DFT results

At the r2SCAN+rVV10 level, MgHg4Te5 [I-4] shows a density of 7.06 g/cm³, an energy above competing phases of 10 meV/atom and a cohesive energy of 2.04 eV/atom.
According to r2SCAN meta-GGA, tetragonal Cu<sub>2</sub>CaO<sub>4</sub> [I4<sub>1</sub>/a] has a volume of 10.9 Å³ per atom.
According to r2SCAN+rVV10, half-Heusler RhScTe has a volume of 20.4 Å³ per atom.
According to r2SCAN meta-GGA, orthorhombic NbLaN<sub>2</sub> [Pnma] has a formation energy of -1.46 eV per atom.